Simulation summary

When an ordered monolayer of the thiol C7H8S (R-SH → RS* + ½ H2, R = benzyl) on adsorbate-free Cu(111) surface (molecules packed at 5.21 per nm², 2 to a cell) is calculated with rev-vdW-DF2 (remark: this kind of calculation missed its lab check; without the metal adatoms that real thiolates bind; such changes were mostly too negative), the change in work function after coating (Δφ) is -1.29 eV.
When an ordered monolayer of the carboxylic acid C13H10O2 (R-COOH → RCOO* + H*, R = biphenyl-4-yl, H* on a surface anion) on unmodified HfO2(-111) in the monoclinic phase (molecules packed at 2.29 per nm², 1 to a cell) is calculated with BEEF-vdW on rev-vdW-DF2 geometries (remark: this kind of calculation missed its lab check; such changes were mostly too negative), the coating-induced vacuum level shift without band bending is -1.48 eV.
When an ordered monolayer of the phosphonic acid C6H7O3P (R-PO(OH)2 → RPO3H* + ½ H2, R = phenyl) on adsorbate-free W(110) surface (molecules packed at 4.72 per nm², 2 to a cell) is calculated with BEEF-vdW on rev-vdW-DF2 geometries (remark: this kind of calculation missed its lab check; such changes were mostly too negative), the change in work function after coating (Δφ) is -3.00 eV.
We ran optB88-vdW on rev-vdW-DF2 geometries on an ordered monolayer of the phosphonic acid C12H27O3P (R-PO(OH)2 → RPO3* + H2, R = dodecyl) on adsorbate-free Ru(0001) surface (molecules packed at 3.17 per nm², 1 to a cell) (remark: this kind of calculation missed its lab check; such changes were mostly too negative; noisy by about 0.05 eV) and found that its change in work function after coating (Δφ) is -0.92 eV.